DFT results

r²SCAN+rVV10 run on potassium silver tantalum sulfide (K2AgTaS4) (space group Fddd) finished: formation energy = -1.19 eV atom⁻¹
r²SCAN+rVV10 run on Sc5SiTe4 (space group R-3m) finished: formation energy = -1.27 eV atom⁻¹
r²SCAN+rVV10 run on barium zinc tin sulfide (BaZnSnS4) (space group Fdd2) finished: formation energy = -1.25 eV atom⁻¹
r²SCAN+rVV10 run on protactinium carbide (PaC2) (space group I4/mmm) finished: formation energy = -0.39 eV atom⁻¹
HSE06 run on AgZnInSe3 (space group C2221) finished: formation energy = -0.64 eV atom⁻¹
r²SCAN run on Sr8Cr7O28(SO4) (space group P1) finished: formation energy = -2.54 eV atom⁻¹
r²SCAN run on Ti4Ta2Nb5 intermetallic (space group P-1) finished: formation energy = 0.04 eV atom⁻¹
r²SCAN run on scandium hafnium germanide (ScHfGe4) (space group Amm2) finished: formation energy = -0.54 eV atom⁻¹
r²SCAN run on Zr2Ni3Rh3 intermetallic (space group Pmmm) finished: formation energy = -0.60 eV atom⁻¹
r²SCAN run on indium tin sulfide (In10SnS14) (space group Pm) finished: formation energy = -0.71 eV atom⁻¹
r²SCAN+rVV10 run on aluminum vanadium oxide (AlVO3) (space group R3c) finished: formation energy = -3.00 eV atom⁻¹
r²SCAN+rVV10 run on Ca3PdSb2 (space group Pnma) finished: formation energy = -1.13 eV atom⁻¹
r²SCAN+rVV10 run on scandium zinc telluride (Sc6ZnTe2) (space group P-62m) finished: formation energy = -0.72 eV atom⁻¹
HSE06 run on cesium zinc selenide (Cs2ZnSe2) (space group Ibam) finished: formation energy = -1.18 eV atom⁻¹
r²SCAN run on magnesium manganese niobium oxide (Mg2Mn2Nb2O9) (space group P-3c1) finished: formation energy = -2.72 eV atom⁻¹
r²SCAN run on delafossite CuInO2 (space group R-3m) finished: formation energy = -1.33 eV atom⁻¹
r²SCAN run on Ra5Nb5O17 (space group Immm) finished: formation energy = -3.07 eV atom⁻¹
r²SCAN+rVV10 run on Ag2TeS3 (space group Cc) finished: formation energy = -0.09 eV atom⁻¹
r²SCAN run on lithium zinc germanide (LiZnGe) (space group P-6m2) finished: formation energy = -0.27 eV atom⁻¹
r²SCAN+rVV10 run on Tb6FeBi2 (space group P-62m) finished: formation energy = -0.53 eV atom⁻¹
r²SCAN run on LiCu7Sb8F48 (space group Fm-3m) finished: formation energy = -2.24 eV atom⁻¹
r²SCAN+rVV10 run on silver tantalum tungsten oxide (AgTaWO6) (space group Ima2) finished: formation energy = -2.24 eV atom⁻¹
r²SCAN run on La16TcO16Se3S8 (space group Cm) finished: formation energy = -3.05 eV atom⁻¹
r²SCAN run on TiGeO4 (space group Cmmm) finished: formation energy = -2.56 eV atom⁻¹